Simulation summary

At the DFT-HSE06 level, strontium disulfide (Immm, orthorhombic) (constrained to the BaS2 lattice) shows an average distance from each atom to its closest neighbor of 2.474 Å and an average of the 8 shortest interatomic distances from the Sr site of 3.226 Å.

At the DFT-r2SCAN level, LiYS2 (I4_1/amd, tetragonal) (ε_biax = +1.6% in the (001) plane, all other strains zero) shows an average distance from each atom to its closest neighbor of 2.732 Å, a d_min(Li–first shell) of 2.759 Å and a distance from Li to its farthest first-shell neighbor of 2.870 Å.